DFT results

Task: estimate the DFT (LDA) result for tetragonal rutile vanadium(IV) oxide (under 10 GPa).
Answer: magnetization M 0.29 Bohr magnetons per atom

Task: estimate the DFT-r2SCAN result for CoAuNa₂O₄ (Cm) ((100)-plane biaxial strain: +1.5%, cell clamped out of plane).
Answer: magnetization M 0.00 Bohr magnetons per atom

Q: What does DFT-PBEsol give for GaMn₂W (P4/mmm)?
A: The magnetization M is 0.13 Bohr magnetons per atom.

Task: estimate the DFT-HSE06 result for AgCo₇ (Fm3̄m).
Answer: magnetization M 1.80 Bohr magnetons per atom

Q: What does DFT-r2SCAN give for MnAl (manganese aluminum) (Pm3̄m) ((110) plane strained biaxially by +0.8%)?
A: The magnetization M is 1.66 Bohr magnetons per atom.

Q: What does DFT-PBEsol give for RuMnTi₂ (Fm3̄m)?
A: The magnetization M is 0.09 Bohr magnetons per atom.

Task: estimate the vdW-DF-C09 result for CrBaF₆ (R3̄).
Answer: magnetization M 0.25 Bohr magnetons per atom

Task: estimate the HISS result for Ga₂CoSe₄ (I4̄2m) ((001) plane strained biaxially by +1.5%).
Answer: magnetization M 0.00 Bohr magnetons per atom

Task: estimate the DFT (LDA) result for MoNa₂F₅ (P4/mmm) (remark: not the ground state).
Answer: magnetization M 0.38 Bohr magnetons per atom

Task: estimate the OFR2 result for CoRh (Amm2) (on the lattice of FeCo).
Answer: magnetization M 0.64 Bohr magnetons per atom

Task: estimate the LDA (VWN) result for AuNi7 (Fm-3m).
Answer: magnetization M 0.49 Bohr magnetons per atom

Task: estimate the DFT-HSE06 result for magnetite (ferrosoferric oxide) (Fd3̄m) (under 15 GPa) (remark: doubtful: the run may have ended in a false, metastable or unconverged electronic or spin state).
Answer: magnetization M 2.00 Bohr magnetons per atom
Experimentally, Fe3O4 (spinel, Fd-3m) at ambient pressure has a saturation moment per atom of 0.583 μB (natural magnetite).

Q: What does DFT-r2SCAN give for MnSF (P3m1) (remark: not the ground state)?
A: The magnetization M is 1.33 Bohr magnetons per atom.

Task: estimate the LDA+SOC result for PtRhCu2 (Cmmm) (on the lattice of PtAgCu2).
Answer: magnetization M 0.00 Bohr magnetons per atom

Q: What does DFT-r2SCAN give for MnFe2Co3Si6 (C2/m) (remark: doubtful)?
A: The magnetization M is 0.20 Bohr magnetons per atom.

Q: What does DFT-r2SCAN give for MoNaCsCl₆ (P312) ((0001) plane strained biaxially by -1.2%)?
A: The magnetization M is 0.22 Bohr magnetons per atom.

Q: What does PBEsol+SOC give for L12 FeNi₃?
A: The magnetization M is 1.17 Bohr magnetons per atom.
As measured, it has a saturation moment per atom of 1.2 μB (Cu3Au type, ordered, approximate).

Task: estimate the r2SCAN+D3(BJ) result for VF₂Cl₂ (P2/c) (under 4.5 GPa).
Answer: magnetization M 0.20 Bohr magnetons per atom

Task: estimate the BLYP result for SnMnF₆ (R3̄) (remark: not the ground state).
Answer: magnetization M 0.62 Bohr magnetons per atom

Task: estimate the MN15-L result for alpha-oxygen (O) (under 4.5 GPa).
Answer: magnetization M 1.00 Bohr magnetons per atom

Task: estimate the DFT-PBEsol result for Sr2Mn2OTe2F2 (I4/mmm) (-1.5% uniaxial strain along [110]).
Answer: magnetization M 0.00 Bohr magnetons per atom

Task: estimate the PBEsol+SOC result for D019 Mn₃Ge (-2.25% uniaxial strain parallel to [0001]).
Answer: magnetization M 2.17 Bohr magnetons per atom
In experiments on unstrained Mn3Ge (D0_22, I4/mmm), the saturation moment per atom is 0.23 μB (298 K, composition Mn3.4Ge).

Task: estimate the DFT-r2SCAN result for GaCo₂Fe (Fm3̄m).
Answer: magnetization M 1.29 Bohr magnetons per atom
Measurements on GaCo2Fe (Fm-3m) find a saturation moment per atom of 1.29 μB.

Task: estimate the LDA (VWN) result for Heusler MnCo2Sb (Fm-3m).
Answer: magnetization M 1.44 Bohr magnetons per atom

Task: estimate the SCAN result for Heusler Co₂MnSi (Fm3̄m) ((110) plane strained biaxially by +3%).
Answer: magnetization M 1.25 Bohr magnetons per atom
Measurements on unstrained Co2MnSi (Fm-3m) find a saturation moment per atom of 1.24 μB (bulk).

Q: What does HSE06+D3(BJ) give for VTiZrS₆ (P3m1) (constrained to the ZrTiSnS₆ lattice)?
A: The magnetization M is 0.11 Bohr magnetons per atom.

Q: What does DFT-r2SCAN give for FeGa (Pm-3m) (on the lattice of FeAl)?
A: The magnetization M is 0.99 Bohr magnetons per atom.

Task: estimate the DFT-HSE06 result for Cu₈NiCo₃ (P3̄m1).
Answer: magnetization M 0.59 Bohr magnetons per atom

Task: estimate the PBEsol+SOC result for Ni₄PdPt (F4̄3m) (remark: doubtful).
Answer: magnetization M 0.48 Bohr magnetons per atom

Q: What does TASK give for InMn₂CuS₄ (I4̄2m) (constrained to the CuMn₂InSe₄ lattice)?
A: The magnetization M is 0.00 Bohr magnetons per atom.

Q: What does DFT-PBEsol give for ZnMnSi (P4/nmm) (remark: not the ground state)?
A: The magnetization M is 0.55 Bohr magnetons per atom.

Q: What does SCAN+rVV10 give for ZnMnNiSr (R3m)?
A: The magnetization M is 1.07 Bohr magnetons per atom.